Calculated properties

- the reaction WO(C2H5)Cl3* + H* → WOCl3* + C2H6* on W(110): harmonic transition-state theory on rev-vdW-DF2 (remark: this method missed its lab check on barriers; a lower path, on which other bonds change too, may exist; the barrier may be far too high, as the path may not begin at the reactant's lowest pose) log10 of the forward rate constant in s⁻¹ at 200 °C, per site at unit coverages -1.2, log10 of the forward rate constant in s⁻¹ at 300 °C, per site at unit coverages 1.3, log10 of the forward rate constant in s⁻¹ at 400 °C, per site at unit coverages 3.1, 300 °C reverse rate constant per site at unit coverages, log10(k/s⁻¹) -0.8
- amorphous oxide of Ga and Zn in the atomic ratio 1:2, O atom (bonded to 2 Ga and 1 Zn; 2.86 Å from the defect) at interstitial H (charge -1; as a hydroxyl; nearest metals Ga at 2.3 Å, Zn at 2.4 Å, Zn at 2.6 Å, Zn at 2.7 Å and Zn at 3.0 Å): r²SCAN (remark: not checked against measurements; a learned potential made the glass; metals trap two of the electrons, and in HSE06 such forms are almost never as stable as charge +1; includes a lasting rearrangement of the glass; without the cell's charged background, about 0.2 eV higher per unit of positive charge; with the core hole its sign may differ) initial-state ΔBE(O 1s) vs. the O mean in the defect-free film 0.05 eV, O 1s binding energy shift in the initial-state approximation, relative to the same atom without the defect -0.02 eV
- β-Si3N4(10-10) (4.5 NH2/nm², 4.5 NH/nm²), O atom (in O2; bonded to O; accepting an H bond from N) of reacted O3 (split into H2NO (with NH2 from the slab, with no bond to the surface) and O2 (on Si)), coverage 0.76 per nm²: r2SCAN+rVV10 (remark: other products may be lower) internuclear distance of the oxygen-oxygen bond 1.41 Å, r(H···A) as hydrogen-bond acceptor from N–H 2.20 Å, height h above the top non-H atom of the adsorbate-free slab 0.4 Å
- hexagonal Ti5Si3 in P6_3/mcm, Mn5Si3-type structure, in tension along [2-1-10], other stresses relaxed: r²SCAN (remark: run without spin, though a magnetic state lies lower at the highest stress) lateral strain ε_lat normal to the plane containing the load axis and [0001] at 15% longitudinal tensile strain -4.1 %, lateral strain ε_lat normal to the plane containing the load axis and [0001] at 17.5% longitudinal tensile strain -4.6 %, lateral strain ε_lat normal to the plane containing the load axis and [0001] at 20% longitudinal tensile strain -5.1 %, lateral strain ε_lat normal to the plane containing the load axis and [0001] at 22.5% longitudinal tensile strain -5.6 %
- trigonal Ta2N in P-3m1, isolated 0.71 nm thick (10-10) slab, 8 atomic layers, both faces Ta-terminated and cut 0.89 Å above the next Ta layer: r²SCAN (remark: not checked against measurements; magnetic here, unlike the bulk, perhaps spuriously) formation energy per atom relative to the bulk compound at 0 K (chemical potential of excess atoms taken from tantalum metal) 0.645 eV/atom, nominal-area surface energy γ (0 K, excess atoms at the chemical potential of bulk Ta metal) 2.74 J m-2
- freestanding HfO2 membrane with (010) faces and 6 cation layers, derived from the polar oIII polymorph (Pca2_1), polar axis c, 2×1 cell, bare, doped with 1 Ti for Hf per 53 Å² cell, dopants in the middle layers: r2SCAN+rVV10 (remark: not checked against measurements; its sign can depend on which middle layer the dopants took) vacuum-level shift on doping at the face where the level was initially higher minus that at the face where it was initially lower 0.02 eV
- amorphous In-Ga-Zn-O (In:Ga:Zn = 2:3:1), O atom (bonded to 2 In and 1 Ga; 3.69 Å from the defect) at interstitial H (charge +1; as a hydroxyl; nearest metals Ga at 2.3 Å, Ga at 2.6 Å, In at 2.6 Å, In at 3.0 Å and Ga at 3.0 Å): LAK on r2SCAN geometries (remark: such values missed their lab check; a learned potential made the glass) oxygen-17 quadrupolar coupling C_Q 5.10 MHz
- HfSiO4 in I41/amd, Al on Si's site next to interstitial H, charge +1, spin 1/2, about C1 symmetry, nucleus: Si with 4 O at 1.62 to 1.63 Å, 3.43 Å from the atom with the most spin: PBEsol on HSE06 geometries ∫(ρ↑ − ρ↓) dV over the atom's Voronoi cell -0.001 electrons
- P on S's site in free-standing monolayer WS2 (2H) under 2% biaxial compression: HSE (remark: depends on the cell's size; such values missed their lab check) ε(0/-1) − E_v 0.60 eV, E_c − ε(0/-1) 1.95 eV, absolute (0/-1) transition level (vacuum level = 0) -5.43 eV
- surface-hydroxylated (0001) α-Al2O3 (areal density of bridging OH = 15.3 nm⁻²), O atom (in C4FeO4; bonded to C; 2.7 Å above the adsorbate-free surface's top heavy atom; one of 2 alike) of the adsorbed product of the step Fe(CO)5 → Fe(CO)4* + CO, coverage 0.73 per nm²: r2SCAN ΔSCF on r2SCAN+rVV10 geometries (remark: not checked against measurements; the product may have lower forms) initial-state contribution to the O 1s core-level shift relative to O bonded to C in gaseous Fe(CO)5, a mean over 5 such atoms -1.20 eV
- AlN(10-10), with one OH on each top Al and one H on each top N, W atom (in F5W; bonded to 5 F, and to O of the surface) of the adsorbed product of the step O-H* + WF6 → O-WF5* + HF, coverage 1.08 per nm²: HSE06 ΔSCF on r2SCAN+rVV10 geometries (remark: its lab check passed, but had no case like this; the surface is metastable, as it has a lower form; its calibration, in a metal, may not carry over; the product may have lower forms; less sure, as electrons probably drifted into a level that the hole pulls down; functionals disagree widely; less sure for a transition metal in a compound) binding energy E_b of the tungsten 4f7/2 level with respect to the vacuum level of the surface without adsorbates (calibrated to one measured line) 43.22 eV
- rearranged form of bare monoclinic HfO2(001), then modified (O replaced by S: 11.4 per nm²), recoil ejection of Hf from the surface, kick along the outward normal to the Hf atom, which has 2 Hf-O and 5 Hf-S bonds to the surface and lies 1.36 Å below the highest atom, 1.06 nm² cell at 0 K, one trajectory after a recoil of 21.3 eV: r2SCAN molecular dynamics ΔPE at 10.59 fs 1.41 eV, ΔPE at 22.62 fs 3.47 eV, ΔPE at 35.52 fs 4.67 eV, ΔPE at 46.81 fs 5.96 eV, ΔPE at 61.08 fs 7.21 eV, ΔPE at 73.75 fs 7.98 eV
- diamond cubic Si, S_{Si}-As_{Si} associate, charge +1, C3v symmetry: r²SCAN mean S–Si distance over 3 neighbors of the defect S atom in a 64-site cell with one k-point 2.279 Å, net integrated spin magnetization 0 μB
- freestanding ZrO2 membrane with (101) faces and 8 cation layers, derived from the polar oIII polymorph (Pca2_1), polar axis c, with 1 HF taken up on each face per 37 Å² cell: r2SCAN on r2SCAN+rVV10 geometries (remark: not checked against measurements; it may have no barrier to the lower form; sensitive to the arrangement of H; only metastable) electron potential energy in vacuum outside the positive polar surface minus that outside the negative one -1.96 eV
- an intermediate of the gas-phase oxidative addition RhCl(PF3) + GeH4 → RhH(GeH3)Cl(PF3), triplet, with both the old and the new bonds: PW6B95-D3(BJ)//ωB97X-D3(BJ) (remark: not checked against measurements) enthalpy at 298 K with respect to the infinitely separated reactants -57.1 kJ mol⁻¹
- gaseous MgCp2(NH3)⁺, doublet, cation of: amminebis(cyclopentadienyl)magnesium: ωB97X-D3(BJ) shortest centre–ligand Mg–C bond distance 2.307 Å, longest centre–ligand distance r_max(Mg–C) 2.637 Å, d(Mg–N) 2.142 Å, θ(Cp-Mg-Cp) 134 degrees, smallest angle subtended at Mg by a Cp centroid and N 106 degrees, ∠(Cp–Mg–N)_max 120 degrees
- (111) CdF2 surface, ligand transfer F* + BCl3 → Cl* + BFCl2, which hands Cl to a top Cd atom (originally bonded to 7 F), 1.50 nm² cell: HSE06-D3(BJ)//r2SCAN+rVV10 (remark: not checked against measurements) most strongly bound state energy found, relative to the isolated reactants -3.09 eV, reaction energy from the deepest bound state found to the separated products 1.64 eV
- α-cristobalite SiO2(101) with 4.9 single silanols per nm², loss peak (mostly the O-H stretch of OH bonded to Hf and Si) in the infrared difference spectrum (after less before, reacting groups only, field normal to the surface, 20 cm-1 line width) of the step Hf-O-H* + InMe3 → Hf-O-InMe2* + CH4 (earlier: HfCl4 binds at O-H and loses Cl as HCl, then H2O replaces the grafted group's Cl with OH, releasing HCl (three times)), 1.6 nm² cell: r2SCAN+rVV10 (remark: not checked against measurements; the product may have lower forms) lost infrared intensity, normalised to one cell and quoted for a single line of matching height 14 km/mol
- amorphous hydrogenated silicon-rich nitride (SiN:H) with 13 atomic percent hydrogen (simulation cell Si52N56H16), reaction Si-Si + HCl → Si-Cl + H-Si of one molecule with one Si-Si bond, at one 2.41 Å bond picked as typical, with the attacked Si bonded to 1 H, 2 N and 1 Si, and the leaving Si to 3 N and 1 Si at angles of 107°, 110° and 111° to the bond: r2SCAN on r2SCAN+rVV10 geometries (remark: barely checked against measurements; the glass is a bond-switching model; other bonds change too; probably about 0.2 eV too low, to judge by coupled cluster on molecules) ΔE‡ (relative to the separated gas molecule and glass) 2.61 eV, E_a (from the molecule's lowest state next to the bond) 0.71 eV
- interstitial H in amorphous In-Ge oxide (In:Ge = 5:1), mean over sites: HSE06 (relaxed in HSE06) (remark: a learned potential made the glass; not checked against measurements; leaves out levels buried in the valence band, so may be too shallow; some of its traps are shallow in r2SCAN, and may ionise in a larger cell) occupied single-particle defect level vs. conduction band minimum, q = -1, hydroxyl adjacent to two trapped electrons -1.07 eV
- the gas-phase ligand exchange SnHCl + SiH4 → SnH2 + SiH3Cl: CCSD(T)//ωB97X-D3(BJ) (remark: not checked against measurements; its basis overbinds saddles with such heavy atoms, so the barrier is probably too low) activation enthalpy at 298 K relative to the separated reactants on the singlet surface 69.0 kJ mol⁻¹
- zinc-blende GaP in F-43m, Zn on Ga's site next to Zn on Ga's site, charge -1, spin 1/2, about C2v symmetry, nucleus: Ga with 4 P at 2.36 to 2.38 Å, 5.91 Å from the atom with the most spin, mean of 2 alike: r2SCAN on HSE06 geometries (remark: probably depends on the cell's size; rough, as it's sensitive to the k-mesh; the isotropic part lacks core polarization; in a test radical the isotropic part was over 25% off the all-electron value) isotropic hf interaction constant a of ⁶⁹Ga -9.55 MHz, dipolar hyperfine coupling T(⁶⁹Ga) (A∥ = A_iso + 2T) 3.78 MHz
- SiH4 adsorbed on Mo(321) with an I precoverage of 6.3 nm⁻², 1.11 nm² cell: rev-vdW-DF2 (remark: an adsorbed state may be short-lived; it may split as it lands) net Bader charge of the adsorbate -0.63 e, work function shift upon adsorption 0.20 eV, maximum harmonic vibrational wavenumber of the adsorbate 2136 cm^-1
- interstitial O near the interface of amorphous Al2O3 on amorphous SiO2, 0.7 Å into the amorphous SiO2 from interface 2, bonded to 1 Al + 1 Si at charge +1, bonded to 1 Al + 1 Si at charge -2: r²SCAN (remark: one site in one model; shallow levels aren't counted; the defect moves or rebonds away from this site; its depth differs with its charge) thermodynamically stable charge state with E_F at the valence band maximum of amorphous Al2O3 0.00 e, stable charge state at the CBM of amorphous Al2O3 -2 e